{"compound": "FrNa₂AsS₄(1 0 0)", "space_group": "#121", "system": "7.2 Å film", "method": "HISS", "calculated min. direct gap [eV]": 3.924}
{"compound": "NaCl-type tin selenide", "system": "Cr on the Sn site (CrSn), 1 in 16", "method": "PBEsol", "substitution energy [eV]": 1.2}